{"formula": "PdPtSi", "sg": "F-43m", "xc": "WC", "density of states N(E) averaged over approximately E_F ± 0.2 eV [states/eV per atom]": 0.475, "average electron speed at the Fermi level [10⁵ m/s]": 6.207}
{"formula": "TaScN2", "sg": "P6_3/mmc", "case": "+0.75% shear, axes [11-20] and [0001]", "xc": "rev-vdW-DF2", "density of states N(E) averaged over approximately E_F ± 0.2 eV [states/eV per atom]": 0.016}
{"formula": "Au3In3N2Bi2", "sg": "P4mm", "xc": "DFT (PBE)", "density of states N(E) averaged over approximately E_F ± 0.2 eV [states/eV per atom]": 0.463}
{"formula": "ThCrSe3", "sg": "Cmcm", "xc": "DFT (r2SCAN)", "density of states N(E) averaged over approximately E_F ± 0.2 eV [states/eV per atom]": 0.423, "spin polarization around the Fermi energy [%]": 69.05, "largest on-site spin moment [μ_B]": 3.298}
{"formula": "PdRuGe", "sg": "P4/nmm", "xc": "WC", "density of states N(E) averaged over approximately E_F ± 0.2 eV [states/eV per atom]": 1.263}
{"formula": "SnCSi6", "sg": "R3m", "xc": "revPBE", "remark": "doubtful", "density of states N(E) averaged over approximately E_F ± 0.2 eV [states/eV per atom]": 0.080}
{"formula": "ordered Hf0.5Zr0.5Ni3", "sg": "P-6m2", "case": "+2% uniaxial strain parallel to [11-20]", "xc": "revPBE", "density of states N(E) averaged over approximately E_F ± 0.2 eV [states/eV per atom]": 0.260}
{"formula": "LiPd4AuAl2", "sg": "R-3m", "xc": "DFT (PBEsol)", "density of states N(E) averaged over approximately E_F ± 0.2 eV [states/eV per atom]": 0.376}
{"formula": "Zr2Hf3C2N3", "sg": "Cm", "case": "+3% biaxial (100) strain at constant perpendicular cell length", "xc": "DFT (PBE)", "density of states N(E) averaged over approximately E_F ± 0.2 eV [states/eV per atom]": 0.260, "energy difference ΔE with respect to the unstrained lattice [meV per atom]": 38.43, "average in-plane normal stress (+ tensile, − compressive) [GPa]": 15.79}
{"formula": "Au2Sc", "sg": "I4/mmm", "xc": "DFT (PBE)", "density of states N(E) averaged over approximately E_F ± 0.2 eV [states/eV per atom]": 0.368, "average electron speed at the Fermi level [10⁵ m/s]": 5.669}
{"formula": "IrRuSi4", "sg": "R-3m", "xc": "vdW-DF-cx", "remark": "doubtful: it relaxed to a cell whose proportions differ from the given one's by over 8%", "density of states N(E) averaged over approximately E_F ± 0.2 eV [states/eV per atom]": 0.412}
{"formula": "RuPbPAs", "sg": "P3m1", "xc": "DFT (PBEsol)", "density of states N(E) averaged over approximately E_F ± 0.2 eV [states/eV per atom]": 0.543, "average electron speed at the Fermi level [10⁵ m/s]": 5.265}
{"formula": "ordered ZrS0.5Se1.5", "case": "2D slab, at the lattice parameters of Mo2SSe3", "xc": "WC", "remark": "doubtful", "density of states N(E) averaged over approximately E_F ± 0.2 eV [states/eV per atom]": 0.428}
{"formula": "BiNbSrS6", "sg": "P312", "xc": "DFT (PBEsol)", "density of states N(E) averaged over approximately E_F ± 0.2 eV [states/eV per atom]": 0.427}
{"formula": "Bi4AuSn4Cu", "sg": "C2", "case": "(001)-plane biaxial strain: +2.4%", "xc": "DFT (PBE)", "density of states N(E) averaged over approximately E_F ± 0.2 eV [states/eV per atom]": 0.555, "energy difference ΔE with respect to the unstrained lattice [meV per atom]": 6.947, "average in-plane normal stress (+ tensile, − compressive) [GPa]": 1.531}
{"formula": "Cu2NiMo2Ru3", "sg": "C222", "xc": "DFT (PBE)", "density of states N(E) averaged over approximately E_F ± 0.2 eV [states/eV per atom]": 0.974}
{"formula": "InGaAs2", "sg": "R-3m", "case": "on the lattice of InGaP2", "xc": "PW91+SOC", "density of states N(E) averaged over approximately E_F ± 0.2 eV [states/eV per atom]": 0.489, "average electron speed at the Fermi level [10⁵ m/s]": 7.986}
{"formula": "TaGe", "sg": "F-43m", "xc": "DFT (r2SCAN)", "density of states N(E) averaged over approximately E_F ± 0.2 eV [states/eV per atom]": 0.687, "average electron speed at the Fermi level [10⁵ m/s]": 4.356}
{"formula": "HfTiCN", "sg": "R-3m", "case": "uniaxial [11-20] strain of +2%, laterally clamped", "xc": "DFT (PBEsol)", "density of states N(E) averaged over approximately E_F ± 0.2 eV [states/eV per atom]": 0.324, "energy difference ΔE with respect to the unstrained lattice [meV per atom]": 6.690, "stress along the uniaxial loading direction (positive for tension) [GPa]": 9.752}
{"formula": "Nb3N2", "sg": "R-3m", "xc": "DFT (PBEsol)", "density of states N(E) averaged over approximately E_F ± 0.2 eV [states/eV per atom]": 0.440}
{"formula": "RuCo", "sg": "P3m1", "xc": "DFT (PBE)", "density of states N(E) averaged over approximately E_F ± 0.2 eV [states/eV per atom]": 1.119, "spin polarization around the Fermi energy [%]": -7.83, "largest on-site spin moment [μ_B]": 1.471, "Drude ħω_p (rms average over x, y and z) [eV]": 5.840, "ab-plane unscreened plasma frequency [eV]": 6.275, "intraband plasma energy for polarisation parallel to the c axis [eV]": 4.855}
{"formula": "NbFePb2O6", "sg": "P4/mmm", "case": "(001)-plane biaxial strain: +1.2%", "xc": "DFT (PBE)", "remark": "not the ground state; doubtful", "density of states N(E) averaged over approximately E_F ± 0.2 eV [states/eV per atom]": 0.279}
{"formula": "Ru2VTa", "sg": "P4/mmm", "xc": "DFT (r2SCAN)", "density of states N(E) averaged over approximately E_F ± 0.2 eV [states/eV per atom]": 0.854, "average electron speed at the Fermi level [10⁵ m/s]": 3.770}
{"formula": "HfZrC2", "sg": "P4/mmm", "xc": "DFT (r2SCAN)", "density of states N(E) averaged over approximately E_F ± 0.2 eV [states/eV per atom]": 0.118, "VRH shear modulus G [GPa]": 184.0, "Young's modulus (Voigt–Reuss–Hill average) [GPa]": 440.2, "elastic tensor component C11 [GPa]": 481.8, "elastic tensor component C12 [GPa]": 129.4, "elastic tensor component C13 [GPa]": 111.5}